Calculated properties

Crystal & Symmetry & System & Functional & Remark & CBM depth below vacuum [eV] \\
\hline
orthorhombic Ag2O3(110) surface & Fdd2 & 16.2 Å film & hybrid DFT (HSE06) & - & 6.13 \\
InAlS3 & Cmc21 & sheet, 1 layer & TM & - & 4.32 \\
NiPtO3 & R-3 & (11-20) surface, 7.7 Å film & HISS & not the ground state & 6.39 \\
orthorhombic MgLaNO(100) surface & Pca21 & 14.2 Å film & AM05 & - & 1.58 \\
MoTe2 & - & Al substitutional on Mo in a sheet, 6.25% Al & DFT (r2SCAN) & - & 4.57 \\
WSb2S & C2/m & (010) surface, 4.8 Å film & DFT (r2SCAN) & - & 3.78 \\
monoclinic Hf2Sn2PtSe10 & Cm & 2D slab, 2 layers & rVV10 & - & 5.15 \\
orthorhombic GaVO4(110) surface & Cmcm & 4.6 Å film & HSE03 & - & 5.59 \\
monoclinic Sn2GeSi(010) surface & P21/m & 4.3 Å film, hydrogen-capped & vdW-DF2 & - & 3.67 \\
GaSF & - & neutral missing S atom in a sheet, 48-atom cell & DFT-PBEsol & doubtful & 4.42 \\
Rb2LiCrI6 & - & (10-10) surface slab, about 14 Å thick (on the ordered crystal's own axes), with Br for the outermost I & DFT-PBEsol & - & 3.94 \\
tetragonal CaCu2GeSe4(100) surface & I-42m & 6.1 Å film & DFT-PBEsol & - & 3.88 \\
trigonal CaAlSiH(11-20) surface & P3m1 & 10.3 Å film & r2SCAN+rVV10 & - & 3.76 \\
Hf3N4 & C2/m & (001) surface, 10.8 Å film & HSEsol & - & 3.30 \\
monoclinic CsRbIn2O2(010) surface & Cm & 7.1 Å film & TASK & doubtful: the cells may differ in a second way, such as a distortion that only some of them made, so their differences needn't come from the stated change & 1.04 \\
MgZnSn6O8 & - & sheet & DFT (LDA) & doubtful & 2.81 \\